Simulation summary

formula & symmetry & theory & interband ε2 (0.5 eV) & interband ε2 (0.75 eV) & interband ε2 (1 eV) & interband ε2 (1.25 eV) & interband ε2 (1.5 eV) & interband ε2 (2 eV) \\
\hline
Ni$_{12}$GaSb$_{3}$ & P4/mmm, #123 & DFT (r2SCAN) & 29 & 50 & 52 & 52 & 47 & 20 \\
MgNiPdZn & F$\bar{4}$3m, #216 & DFT (r2SCAN) & 31 & 21 & 17 & 16 & 15 & 14 \\